Simulation summary

With harmonic transition-state theory on rev-vdW-DF2, we obtain for the reaction AlCl3* → AlCl2* + Cl* on Mo(110) (remark: this method missed its lab check on barriers; it probably has a faster way to split; no saddle, as the path falls straight to the products; further bonds break past the saddle) a lg(k_fwd/s⁻¹) at 200 °C of 11.2, a lg(k_fwd/s⁻¹) at 300 °C of 11.4, a lg(k_fwd/s⁻¹) at 400 °C of 11.4, a log10 of the reverse rate coefficient in s⁻¹ per surface site at 300 °C, for unit coverages of the reacting species of 7.5 and a log₁₀ of the surface reaction probability per collision from the gas phase at 300 °C of 0.0.
Calculations on GaN(0001) with OH on three of every four top Ga atoms and H₂O on the fourth, with adsorbed ClF₃ (adsorbed as the whole molecule, 0.95 per square nanometre) with r2SCAN+rVV10 (remark: the slab has an unscreened polarization field; the surface is metastable, as it has a lower form; at best metastable, as a reacted form is lower in r2SCAN+rVV10) yield a net Bader charge of the adsorbate of -0.26 e and a vacuum level shift ΔE_vac due to adsorption of 0.65 eV.
With GGA-PBEsol, we obtain for the band of the skeletal bend at Si bonded to B and three Si (mixed with the torsion of BH2 bonded to B; motion of the slab's own bonds; one mode per cell) at the reacting site after the step Si-H* + B2H6 → Si-B2H5* + H2 on H/Si(100)-(2×1) at 1 ML coverage (one H on each dimerized Si) (1.2 nm² per periodic cell) (remark: not checked against measurements; the product may have lower forms; rough, from few k-points) a per-cell infrared absorption intensity summed over x and y in the surface plane of 20 km/mol.
With PBEsol on HSE06 geometries, we obtain for Ti_{Hf}-Fᵢ in m-hafnium oxide (charge -2, spin 1/2, about C1 symmetry, nucleus: O with 1 Ti at 1.97 Å and 2 Hf at 2.05 to 2.08 Å, 1.97 Å from the atom with the most spin) an a_iso(¹⁷O) of 3.70 MHz, an anisotropic ¹⁷O hyperfine coupling constant b (A∥ = a + 2b) of -0.44 MHz, a nuclear quadrupole coupling constant of ¹⁷O of -1.13 MHz and a net unpaired spin inside the atomic Voronoi polyhedron of -0.001 electrons.
Calculations on the adsorbed product of the step O-H* + Mo(NMe2)4 → O-Mo(NMe2)3* + HNMe2 on α-cristobalite SiO₂(101) surface with 4.9 single silanol groups per nm² (at a coverage of 0.61/nm²) with r2SCAN on r2SCAN+rVV10 geometries (remark: the product may have lower forms) yield a vacuum-level shift upon adsorption (vs. the adsorbate-free surface) of -0.71 eV.
With r2SCAN with semicore states, we obtain for an O atom (bonded to 2 In and 2 Ga at 1.91 to 2.17 Å) in amorphous In-Ga oxide (In:Ga = 1:2) (defect-free, quenched sample 4) (remark: such values missed their lab check; a learned potential made the glass) an oxygen-17 quadrupolar coupling C_Q of -1.67 MHz.
Calculations on Si_{Ga}-V_{In} in InGaZnO₄ (IGZO) (space group P2/m) (cations ordered, In site, first shell of 6 O with mean distance 2.19 Å, m_tot = 1 μB at q = -1 and 0 μB at q = -2) with HISS yield a ΔQ (-1/-2) of 3.26 amu^½ Å and a max. atomic displacement, -1/-2 of 0.21 Å.
Calculations on the gas-phase reaction Si(CH3)3(NHSi(CH3)3) + Si(NH2)(OSiH3)3 → Si(CH3)3(NH2) + Si(CH3)3(NHSi(OSiH3)3) (second reactant: a molecular model of an amino group on oxide; surface modeled: silicon oxynitride) with transition-state theory with Eckart tunneling on PBE0-D3(BJ)//ωB97X-D3(BJ) (remark: not checked against measurements) yield a log10 of the high-pressure-limit rate constant (cm³ molecule⁻¹ s⁻¹) at 100 °C of -33.2, a log10 of the high-pressure-limit rate constant (cm³ molecule⁻¹ s⁻¹) at 200 °C of -30.4, a log10 of the high-pressure-limit rate constant (cm³ molecule⁻¹ s⁻¹) at 300 °C of -28.6 and a log10 of the high-pressure-limit rate constant (cm³ molecule⁻¹ s⁻¹) at 400 °C of -27.3.
With HSE06 ΔSCF, we obtain for an O atom (bonded to 2 Si at 1.61 to 1.68 Å with an angle of 134°; 3.3 Å from the defect's centre; 0.8 Å into the amorphous SiO2 from the interface) at a Si dangling bond (backed by three Si) (charge -1; 0.5 Å into the Si0.75Ge0.25 from the interface) in a stack of SiO₂/Si₀.₇₅Ge₀.₂₅(001) strained to Si (remark: atoms' shifts narrowly missed their lab check; one small model of the interface; the alloy is an ordered stand-in) an O 1s XPS peak shift toward higher binding energy from the average position inside the amorphous SiO₂ before the defect is introduced of -1.70 eV.
With r2SCAN+rVV10, we obtain for an N atom (in NH2; bonded to 2 H, and to 2 Pt of the surface) of the adsorbed product of the step NH3 → NH2* + H* (NH3 dissociates at a bond to H) on clean Pt(111) surface (at a coverage of 0.94/nm²) (remark: the program warned about the relaxation's electronic state; the product may have lower forms) a shortest N–H bond length of 1.01 Å, a maximum bond distance r_max(N–H) of 1.02 Å, an adsorbate–substrate bond distance d(N–Pt) of 2.06 Å and a z coordinate relative to the highest non-hydrogen atom of the slab without adsorbate of 1.6 Å.
Calculations on Si_{In}-Oᵢ in cubic indium oxide (charge -1, C1 symmetry, local vibrational mode: the 2nd highest of 6 found about its light atoms, mainly a stretch of O-Si) with RPBE at r2SCAN's lattice (remark: its lab check passed, but had no case like this; further local modes may be missing) yield a mode frequency (harmonic) of 897 cm-1.
With rev-vdW-DF2, we obtain for a single Sn adatom on a clean TiN(111) slab terminated by Ti (remark: the program warned about an electronic state) a shortest interatomic distance to Ti at the top of the lowest hopping barrier of 2.78 Å, a perpendicular height at the transition state for the most favourable hop, referenced to the clean surface's highest atom of 2.29 Å, a Bader charge at the transition state of the lowest-barrier hop of -0.59 e and an absolute value of the Hirshfeld-projected spin moment on the adatom, easiest-hop TS of 0.07 μ_B.
With PBEsol on r2SCAN geometries, we obtain for Cd impurity in TiSi₂ (titanium disilicide) (space group Fddd) (chemical potentials bounded by the elemental phases or spontaneous vacancy formation, competing compounds not considered) (remark: the same calculation in r2SCAN missed its lab check) an equilibrium activation energy for diffusion by the Si vacancy mechanism, relative to its most stable site (Ti-rich limit) of 2.44 eV and an activation energy for Si-vacancy-mediated diffusion at equilibrium under Si-rich conditions, referenced to the most stable site of 3.84 eV.
Calculations on the gas-phase oxidative addition Rh(C2H4)(acac) + CH3OH → RhH(C2H4)(CH3O)(acac) (acac: acetylacetonate) with ωB97X-D3(BJ) yield a Hirshfeld partial charge on the Rh atom of the first reactant of 0.33 e, a length of the reacting O–H bond in the second reactant of 0.96 Å, a Mayer's bond order for the reacting oxygen-hydrogen bond in the second-listed reactant of 0.98 and a Hirshfeld charge on O in the second reactant of -0.26 e.
With RPBE on r2SCAN geometries, we obtain for hafnium interstitial in amorphous W₆₄B₂₀N₁₆ (relaxation started from the biggest holes in the network, averaged over sites) (remark: the same calculation in r2SCAN missed its lab check; a learned potential made the glass; some hops don't start from their lowest state; single hops understate the barrier to diffusion) a single-hop diffusion barrier, easiest hop of 2.76 eV and a saddle-point solution energy of the lowest-barrier hop vs. bulk Hf of 2.21 eV.
With DD-RSH-CAM, we obtain for Naᵢ in body-centered tetragonal niobium dioxide (space group I4₁/a) (remark: a lower state may be missing; this method missed its lab check on levels) a no-phonon line energy for hole trapping by the defect in charge state 0 of 1.19 eV, a lattice reorganization energy λ (h⁺ capture, initial q = 0) of 0.34 eV, an average phonon energy for hole capture in charge state 0 of 76 meV, a lower-bound estimate of the Huang–Rhys parameter S for hole trapping in charge state 0 of 4.5, a classical barrier ΔE_b for non-radiative hole capture in the 0 charge state of 0.54 eV and a photoluminescence peak energy for radiative recombination of a valence-band hole with the defect in charge state 0 of 0.85 eV.
With r2SCAN+rVV10, we obtain for a Ge dangling bond bonded to two Si atoms and one Ge atom near the interface between SiO₂ and fully relaxed Si₀.₂₅Ge₀.₇₅(001) (0.9 Å into the Si0.25Ge0.75 from interface 1, total charge 0, reaction: Ge• + HF → Ge-F + H) (remark: one path at one site in one model; the released atom ends up bonded, not free; an end point may not be fully relaxed; not checked against measurements) a ΔE‡ (forward) of 1.17 eV.
Calculations on a Zn atom (bonded to 4 O; 3.74 Å from the defect) at an O vacancy (charge +2; the missing O was bonded to 2 Ga and 1 Zn; nearest metals Zn at 2.3 Å, Ga at 2.9 Å, Ga at 2.9 Å, Zn at 3.0 Å and Zn at 3.2 Å) in amorphous GaZnO_x (Ga/Zn = 1/5) with r²SCAN (remark: such values missed their lab check; a learned potential made the glass; includes a lasting rearrangement of the glass) yield a C_Q (e²qQ/h) of ⁶⁷Zn of 30.0 MHz and an asymmetry parameter of the nuclear quadrupole interaction of 0.41.
With GGA-PBEsol, we obtain for S_{O}-V_{O} in monoclinic gallium oxide (in the lowest-energy configuration along its migration path) (remark: a rival form or path lies close; not checked against measurements) a relaxation volume of the defect with charge 0 of 6.4 Å3.
With r2SCAN on HSE06 geometries, we obtain for Mg_{Al}-Hᵢ in θ-alumina (space group C2/m) (charge +1, spin 1/2, on the Al site with 6 O at a mean 1.93 Å, about C1 symmetry, nucleus: O with 2 Al at 1.83 to 1.98 Å and 1 Mg at 2.11 Å, with the most spin) (remark: HSE06, which gave the structure, may spread the hole too far) a nuclear quadrupole coupling constant of ¹⁷O of -9.54 MHz and a net unpaired spin inside the atomic Voronoi polyhedron of 0.601 electrons.
Calculations on an O atom (bonded to 1 In and 1 Ga; 3.86 Å from the defect) at interstitial H (charge +1; as a hydroxyl; nearest metals Ga at 2.6 Å, In at 2.7 Å, In at 2.7 Å, Zn at 3.2 Å and Ga at 3.2 Å) in amorphous indium gallium zinc oxide with an atomic ratio of In:Ga:Zn = 2:3:1 with HSE06 on r2SCAN geometries (remark: such values missed their lab check; a learned potential made the glass; includes a lasting rearrangement of the glass) yield an oxygen-17 quadrupolar coupling C_Q of -6.49 MHz.
With harmonic transition-state theory on rev-vdW-DF2, we obtain for CF₂C(O)CHC(CF₃)O* → CF₂C(O)CC(CF₃)O* + H* on η2-CuAl(001) (Al/Cu-terminated, axis convention b < c < a) (remark: this method missed its lab check on barriers) a lg(k_fwd/s⁻¹) at 200 °C of -2.9, a lg(k_fwd/s⁻¹) at 300 °C of 0.0, a lg(k_fwd/s⁻¹) at 400 °C of 2.0 and a log10 of the reverse rate coefficient in s⁻¹ per surface site at 300 °C, for unit coverages of the reacting species of 4.3.
Calculations on Re_{Si} in 4H-silicon carbide (4H structure, defect on Si_h with net charge +1 and 2 unpaired electrons, carrier scattering not included, mean over crystal directions) with r2SCAN + T-matrix and Boltzmann transport (remark: this method missed its lab check on dopants that give free carriers; the defect's scattering is probably a little low; leaves out scattering by the defect's spin or reorientation) yield a defect density required to reduce the lattice thermal conductivity by 10% at room temperature of 9.1e+17 cm⁻³ and a defect density required to reduce the lattice thermal conductivity by 50% at room temperature of 3.1e+19 cm⁻³.
Calculations on the band of the Al-F stretch of F bonded to Al and Mo (the lower in wavenumber of 2 such; 3 modes per cell) at the reacting site after the step MoF6 → MoF5* + F* on clean Al(111) surface (1.1 nm² per periodic cell) with rev-vdW-DF2 (remark: the product may have lower forms) yield a mean length of the bonds involved in the stretch of 1.832 Å.
With ωB97M-V/SMD//B3LYP-D4, we obtain for the second transition state for H₃PO₄-assisted hydrolysis of the Si–N bond in the SiCN cluster model Si(OH)₃-NHSi(CH₃)₃ in aqueous solution (3 further explicit waters, etchant at 1 mol/L, associative path; at this point: H transfer) a Si–N(leaving group) Wiberg bond index of 0.45, a net atomic charge of the silicon centre from intrinsic atomic orbitals of 1.85 e and a partial charge on the leaving nitrogen from intrinsic atomic orbital analysis of -0.91 e.
With transition-state theory with Eckart tunneling on ωB97M-V//ωB97X-D3(BJ), we obtain for the gas-phase oxidative addition Rh(EtCp)(CO) + HF → RhH(EtCp)F(CO) (remark: this method missed its lab check on rates; may be far slower at low pressure) a log10 of the high-pressure-limit rate constant (cm³ molecule⁻¹ s⁻¹) at 100 °C of -15.2, a log10 of the high-pressure-limit rate constant (cm³ molecule⁻¹ s⁻¹) at 200 °C of -14.9, a log10 of the high-pressure-limit rate constant (cm³ molecule⁻¹ s⁻¹) at 300 °C of -14.6 and a log10 of the high-pressure-limit rate constant (cm³ molecule⁻¹ s⁻¹) at 400 °C of -14.4.
Calculations on an SnS-type monolayer of SnSiSe2 (Si and Se above, Sn and Se below) (relaxed from a polar start) with PBEsol with spin-orbit coupling (remark: not checked against measurements; another form is lower than the polar one) yield a VBM w.r.t. upper vacuum, at 0.80 ΓX from Γ of -4.634 eV and a conduction band edge at a fraction 0.85 of the path from Γ to Y with respect to the vacuum level above the slab of -4.162 eV.
With r²SCAN, we obtain for vacancy-mediated migration of chromium in RhAl (rhodium aluminide) (space group Pm3̄m) (on the Al sublattice, in a pair with one Al vacancy) (remark: not checked against measurements; activation energies built on it missed their lab check) an E_m (3D) of 2.94 eV and a highest saddle-point energy for solute jumps, relative to the most stable solute–vacancy pair of 2.94 eV.
Calculations on an O atom (neighbours Ga at 1.87 Å (which has 4 O), Zn at 1.89 Å (4 O), Ga at 1.90 Å (5 O)) in amorphous indium gallium zinc oxide with an atomic ratio of In:Ga:Zn = 1:4:1 (non-defective cell, melt-quench realization 5, spectrum broadened by 1 eV, photon energies calibrated using the experimental ZnO peak) with r2SCAN with a full core hole (remark: such values missed their lab check; a learned potential made the glass) yield an O K-edge absorption onset at a cross section of 0.25 Mb of 532.69 eV, an absorption-weighted mean photon energy ⟨E⟩ at the O K edge from 528 to 548 eV of 538.86 eV, a photon energy of the 1st of 2 absorption maxima at the oxygen K edge of 534.4 eV and a hν at the 2nd of 2 O K-edge absorption maxima of 543.6 eV.
With DFT-LDA, we obtain for polar orthorhombic (Pca21) ZrO2 with La on 6.25% of the cation sites, compensating vacancies on 1.56% of the O sites and uncompensated vacancies on 3.12% of the O sites (stress-free, one quasi-random Zr30La2O61 cell) (remark: not checked against measurements) a theoretical energy band gap (counting any defect levels) of 0.19 eV.
With HISS, we obtain for the F_O defect in a-Ga-Zn-O (Ga/Zn = 1/1) (relative to half a molecule each of F₂ and O₂, electron chemical potential at the CBM, O site with original nearest neighbours Ga at 1.85, 1.89 Å and Zn at 2.12, 2.25 Å) (remark: a learned potential made the glass; not checked against measurements; one site in one model) an E_f (q = +1) of 0.31 eV and an E_f (q = -1) of 0.12 eV.
Calculations on Tc_{Zr} in monoclinic zirconia (space group P2₁/c) (N↑ − N↓ equivalent to 2 μB at q = -3 and 1 μB at q = -4, higher-lying local minimum at q = -4) with HISS (remark: one charge is never the lowest (negative U); the spin is unsure; a lower electronic state was found; one charge would lose its carrier to a band; such values missed their lab check) yield a reorganisation energy λ for q = -3, starting at the q = -4 equilibrium geometry of 1.44 eV, a Huang–Rhys factor on the q = -3 potential energy surface, starting from the q = -4 structure of 45, an effective phonon energy ħΩ in charge state -3, along the -3/-4 configuration coordinate of 28 meV, a reorganisation energy λ for q = -4, starting at the q = -3 equilibrium geometry of 0.96 eV, a Huang–Rhys factor on the q = -4 potential energy surface, starting from the q = -3 structure of 28 and an effective phonon energy ħΩ in charge state -4, along the -3/-4 configuration coordinate of 28 meV.